* amorphous In-Zn oxide (In:Zn = 2:1), O atom (neighbours Zn at 1.98 Å (which has 4 O), In at 2.17 Å (5 O), In at 2.21 Å (6 O), In at 2.32 Å (6 O); 2.87 Å from the defect) at interstitial H (charge -1; as H on metal; nearest metals In at 1.8 Å, Zn at 2.2 Å, Zn at 2.5 Å, In at 2.7 Å and In at 3.0 Å): r2SCAN meta-GGA (remark: not checked against measurements; a learned potential made the glass; usually not the lowest form at this charge; includes a lasting rearrangement of the glass; without the cell's charged background, about 0.2 eV higher per unit of positive charge; with the core hole its sign may differ) initial-state O 1s binding-energy shift (relative to its element's mean in the defect-free film) 0.01 eV, initial-state O 1s binding-energy shift (relative to the same atom without the defect) 0.45 eV
* a-In–Ga–Zn–O with cation ratio In:Ga:Zn = 2:3:1, O atom (bonded to 1 In and 2 Ga; 3.71 Å from the defect) at an O vacancy (charge +2; the missing O was bonded to 1 In and 2 Ga; nearest metals In at 2.0 Å, Ga at 2.3 Å, Ga at 2.5 Å, Ga at 3.5 Å and Ga at 3.7 Å): r2SCAN meta-GGA (remark: not checked against measurements; a learned potential made the glass; includes a lasting rearrangement of the glass; without the cell's charged background, about 0.2 eV higher per unit of positive charge; with the core hole its sign may differ) initial-state O 1s binding-energy shift (relative to its element's mean in the defect-free film) -0.40 eV, initial-state O 1s binding-energy shift (relative to the same atom without the defect) -0.17 eV
* amorphous InGaZnO$_4$ quenched at 3 K/ps, O atom (of a hydroxyl; neighbours Ga at 1.84 Å (which has 4 O), Zn at 2.02 Å (5 O); H at 0.983 Å; 0.98 Å from the defect) at interstitial H (charge +1; as a hydroxyl; nearest metals Ga at 2.4 Å, Zn at 2.5 Å, In at 2.9 Å, Zn at 3.0 Å and Ga at 3.3 Å): r2SCAN meta-GGA (remark: not checked against measurements; a learned potential made the glass; without the cell's charged background, about 0.2 eV higher per unit of positive charge; with the core hole its sign may differ) initial-state O 1s binding-energy shift (relative to its element's mean in the defect-free film) 0.93 eV, initial-state O 1s binding-energy shift (relative to the same atom without the defect) 1.22 eV
* amorphous In-Zn oxide (In:Zn = 5:1), O atom (bonded to 4 In; 3.56 Å from the defect) at interstitial H (charge +1; as a hydroxyl; nearest metals Zn at 2.5 Å, In at 2.6 Å, In at 2.7 Å, In at 2.9 Å and In at 3.1 Å): r2SCAN meta-GGA (remark: not checked against measurements; a learned potential made the glass; without the cell's charged background, about 0.2 eV higher per unit of positive charge; with the core hole its sign may differ) initial-state O 1s binding-energy shift (relative to its element's mean in the defect-free film) -0.02 eV, initial-state O 1s binding-energy shift (relative to the same atom without the defect) -0.11 eV
* a-In-Zn-O (cation ratio In:Zn = 1:3), O atom (bonded to 1 In and 3 Zn; 3.49 Å from the defect) at an O vacancy (charge 0; the missing O was bonded to 1 In and 3 Zn; nearest metals Zn at 1.8 Å, Zn at 1.9 Å, In at 2.2 Å, Zn at 2.8 Å and Zn at 3.4 Å): r2SCAN meta-GGA (remark: not checked against measurements; a learned potential made the glass; with the core hole its sign may differ) initial-state O 1s binding-energy shift (relative to its element's mean in the defect-free film) 0.24 eV, initial-state O 1s binding-energy shift (relative to the same atom without the defect) 0.02 eV
* a-Ga-Zn-O (cation ratio Ga:Zn = 2:1), O atom (bonded to 2 Ga and 1 Zn; 2.89 Å from the defect) at interstitial H (charge -1; as a hydroxyl; nearest metals Ga at 2.4 Å, Ga at 2.4 Å, Ga at 2.6 Å, Ga at 2.9 Å and Ga at 3.0 Å): r2SCAN meta-GGA (remark: not checked against measurements; a learned potential made the glass; metals trap two of the electrons; includes a lasting rearrangement of the glass; without the cell's charged background, about 0.2 eV higher per unit of positive charge; with the core hole its sign may differ) initial-state O 1s binding-energy shift (relative to its element's mean in the defect-free film) 0.05 eV, initial-state O 1s binding-energy shift (relative to the same atom without the defect) -0.37 eV
* amorphous In-Ga oxide (In:Ga = 1:5), O atom (bonded to 3 Ga; 2.92 Å from the defect) at an O vacancy (charge 0; the missing O was bonded to 1 In and 2 Ga; nearest metals In at 1.4 Å, Ga at 1.5 Å, Ga at 2.5 Å, In at 3.4 Å and Ga at 3.6 Å): r2SCAN meta-GGA (remark: not checked against measurements; a learned potential made the glass; with the core hole its sign may differ) initial-state O 1s binding-energy shift (relative to its element's mean in the defect-free film) 0.16 eV, initial-state O 1s binding-energy shift (relative to the same atom without the defect) -0.01 eV
* a-Ga-Zn-O (cation ratio Ga:Zn = 1:5), O atom (bonded to 1 Ga and 3 Zn; 2.80 Å from the defect) at an O vacancy with one H 2.4 Å away (charge -1; as H on metal; the missing O was bonded to 4 Zn; the metals nearest to the vacant site are Zn at 1.6 Å, Zn at 1.6 Å, Zn at 1.8 Å, Zn at 2.3 Å and Zn at 3.2 Å): r2SCAN meta-GGA (remark: not checked against measurements; a learned potential made the glass; the structure isn't a minimum in HSE06; it may ionize in a larger cell; metals trap two of the electrons, and in HSE06 such forms are almost never as stable as charge +1; without the cell's charged background, about 0.2 eV higher per unit of positive charge; with the core hole its sign may differ) initial-state O 1s binding-energy shift (relative to its element's mean in the defect-free film) 0.09 eV, initial-state O 1s binding-energy shift (relative to the same atom without the defect) 0.14 eV
* a-In–Ga–Zn–O with cation ratio In:Ga:Zn = 2:1:3, O atom (bonded to 2 In and 1 Ga; to 2 In, 1 Ga and 1 Zn without the defect; 2.80 Å from the defect) at interstitial H (charge -1; as a hydroxyl; nearest metals Zn at 2.5 Å, Ga at 2.7 Å, Zn at 2.7 Å, In at 2.9 Å and In at 2.9 Å): r2SCAN meta-GGA (remark: not checked against measurements; a learned potential made the glass; it may ionize in a larger cell; metals trap two of the electrons, and in HSE06 such forms are almost never as stable as charge +1; includes a lasting rearrangement of the glass; without the cell's charged background, about 0.2 eV higher per unit of positive charge; with the core hole its sign may differ) initial-state O 1s binding-energy shift (relative to its element's mean in the defect-free film) -0.15 eV, initial-state O 1s binding-energy shift (relative to the same atom without the defect) -0.84 eV
* amorphous In-Ga oxide (In:Ga = 3:1), O atom (neighbours In at 2.05 Å (which has 5 O), In at 2.09 Å (5 O), In at 2.19 Å (5 O); 2.44 Å from the defect) at interstitial H (charge -1; as H on metal; nearest metals In at 1.8 Å, In at 1.9 Å, In at 2.9 Å, In at 3.2 Å and In at 3.3 Å): r2SCAN meta-GGA (remark: not checked against measurements; a learned potential made the glass; usually not the lowest form at this charge; without the cell's charged background, about 0.2 eV higher per unit of positive charge; with the core hole its sign may differ) initial-state O 1s binding-energy shift (relative to its element's mean in the defect-free film) -0.62 eV, initial-state O 1s binding-energy shift (relative to the same atom without the defect) -0.30 eV
* a-In-Ga-O (cation ratio In:Ga = 1:2), O atom (bonded to 2 In and 1 Ga; 2.43 Å from the defect) at an O vacancy holding one H (charge -1; as H on metal; the missing O was bonded to 2 In and 1 Ga; nearest metals In at 1.9 Å, In at 1.9 Å, Ga at 1.9 Å, In at 3.3 Å and Ga at 3.5 Å): r2SCAN meta-GGA (remark: not checked against measurements; a learned potential made the glass; metals trap two of the electrons, and in HSE06 such forms are almost never as stable as charge +1; without the cell's charged background, about 0.2 eV higher per unit of positive charge; with the core hole its sign may differ) initial-state O 1s binding-energy shift (relative to its element's mean in the defect-free film) -0.12 eV, initial-state O 1s binding-energy shift (relative to the same atom without the defect) 0.02 eV
* a-In–Ga–Zn–O with cation ratio In:Ga:Zn = 10:1:1, O atom (bonded to 3 In; 2.69 Å from the defect) at interstitial H (charge +1; as a hydroxyl; nearest metals In at 2.4 Å, In at 2.6 Å, In at 2.7 Å, In at 2.8 Å and In at 3.1 Å): r2SCAN meta-GGA (remark: not checked against measurements; a learned potential made the glass; without the cell's charged background, about 0.2 eV higher per unit of positive charge; with the core hole its sign may differ) initial-state O 1s binding-energy shift (relative to its element's mean in the defect-free film) -0.21 eV, initial-state O 1s binding-energy shift (relative to the same atom without the defect) 0.07 eV
* a-In–Ga–Zn–O with cation ratio In:Ga:Zn = 3:2:1, O atom (bonded to 1 In, 2 Ga and 1 Zn; 2.46 Å from the defect) at an O vacancy holding one H (charge -1; as H on metal; the missing O was bonded to 2 In, 1 Ga and 1 Zn; nearest metals Zn at 1.8 Å, Ga at 2.0 Å, In at 2.2 Å, In at 2.6 Å and In at 3.3 Å): r2SCAN meta-GGA (remark: not checked against measurements; a learned potential made the glass; it may ionize in a larger cell; metals trap two of the electrons, and in HSE06 such forms are almost never as stable as charge +1; includes a lasting rearrangement of the glass; without the cell's charged background, about 0.2 eV higher per unit of positive charge; with the core hole its sign may differ) initial-state O 1s binding-energy shift (relative to its element's mean in the defect-free film) 0.33 eV, initial-state O 1s binding-energy shift (relative to the same atom without the defect) 0.24 eV
* a-In–Ga–Zn–O with cation ratio In:Ga:Zn = 1:3:2, O atom (bonded to 1 In and 2 Ga; 3.78 Å from the defect) at an O vacancy (charge +2; the missing O was bonded to 1 In, 2 Ga and 1 Zn; nearest metals In at 2.1 Å, Zn at 2.3 Å, Ga at 2.4 Å, Ga at 2.4 Å and In at 2.8 Å): r2SCAN meta-GGA (remark: not checked against measurements; a learned potential made the glass; without the cell's charged background, about 0.2 eV higher per unit of positive charge; with the core hole its sign may differ) initial-state O 1s binding-energy shift (relative to its element's mean in the defect-free film) -0.04 eV, initial-state O 1s binding-energy shift (relative to the same atom without the defect) -0.04 eV
* a-Ga-Zn-O (cation ratio Ga:Zn = 1:2), O atom (neighbours Zn at 1.89 Å (which has 4 O), Zn at 1.98 Å (4 O), Zn at 2.04 Å (3 O), Zn at 2.14 Å (4 O); 2.98 Å from the defect) at interstitial H (charge -1; as H on metal; nearest metals Zn at 1.6 Å, Zn at 1.8 Å, Ga at 3.2 Å, Ga at 3.4 Å and Zn at 3.5 Å): r2SCAN meta-GGA (remark: not checked against measurements; a learned potential made the glass; usually not the lowest form at this charge; includes a lasting rearrangement of the glass; without the cell's charged background, about 0.2 eV higher per unit of positive charge; with the core hole its sign may differ) initial-state O 1s binding-energy shift (relative to its element's mean in the defect-free film) -0.12 eV, initial-state O 1s binding-energy shift (relative to the same atom without the defect) -0.93 eV
* a-In–Ga–Zn–O with cation ratio In:Ga:Zn = 1:2:1, O atom (bonded to 1 In, 1 Ga and 2 Zn; 3.76 Å from the defect) at an O vacancy holding one H (charge +1; as H on metal; the missing O was bonded to 1 In and 2 Zn; nearest metals Zn at 1.9 Å, In at 1.9 Å, Zn at 1.9 Å, Ga at 3.5 Å and Ga at 3.7 Å): r2SCAN meta-GGA (remark: not checked against measurements; a learned potential made the glass; includes a lasting rearrangement of the glass; without the cell's charged background, about 0.2 eV higher per unit of positive charge; with the core hole its sign may differ) initial-state O 1s binding-energy shift (relative to its element's mean in the defect-free film) 0.47 eV, initial-state O 1s binding-energy shift (relative to the same atom without the defect) 0.28 eV